Computed values

Formula, Symmetry, Functional, Energy above competing phases [meV/atom]
LaCoMnO6, P312, r2SCAN, 24